| formula | symmetry | case | theory | remark | integrated p spin density inside the atomic PAW sphere [electrons] |
|---|---|---|---|---|---|
| monoclinic zirconium(IV) oxide | P2_1/c, #14 | Ga_Zr, charge +1, spin 1, about C1 symmetry, nucleus: O with 3 Zr at 2.08 to 2.18 Å and 1 O at 2.32 Å, 5.13 Å from the atom with the most spin | HSE06 hybrid DFT | a lower, rearranged state exists | 0.208 |